{"formula": "W2MoSi6", "sg": "C222, #21", "case": "(001) facet, film thickness 19.8 Å", "xc": "MACE-MPA-0 (machine-learned potential)", "surface energy [J/m2]": 1.8}
{"formula": "Mg2Cu", "sg": "Fddd, #70", "case": "(010) facet, film thickness 4.5 Å", "xc": "PET-MAD-S 1.6 (machine-learned potential)", "surface energy [J/m2]": 1.1}
{"formula": "Au", "sg": "Fm-3m", "case": "(111) surface, 16.8 Å film", "experiment": "Au (fcc, Fm-3m): mean surface energy 1.4 J/m²", "xc": "EAM (force field)", "surface energy [J/m2]": 0.8}
{"formula": "TiNbCN", "sg": "R3m, #160", "case": "(11-20) facet, film thickness 6.1 Å", "xc": "r²SCAN", "surface energy [J/m2]": 3.1}
{"formula": "rutile titania", "sg": "P42/mnm, #136", "case": "(001) facet, film thickness 14.6 Å", "experiment": "TiO2 (rutile, P42/mnm): mean surface energy 2.2 J/m² (calorimetry)", "xc": "MACE-MPA-0 (machine-learned potential)", "surface energy [J/m2]": 1.0}
{"formula": "roquesite (copper indium sulfide)", "case": "(110) facet, film thickness 7.9 Å", "xc": "PET-MAD-S 1.6+D3(BJ) (machine-learned potential)", "surface energy [J/m2]": 0.7}
{"formula": "Ga4AlP2As3", "sg": "R3m, #160", "case": "(11-20) facet, film thickness 7.8 Å", "xc": "r²SCAN", "remark": "doubtful: it includes the strain energy of another functional's geometry", "surface energy [J/m2]": 0.8}
{"formula": "β-gallia", "sg": "C2/m, #12", "case": "(100) facet, film thickness 11.9 Å", "xc": "PBE", "remark": "doubtful: it includes the strain energy of another functional's geometry", "surface energy [J/m2]": 0.4}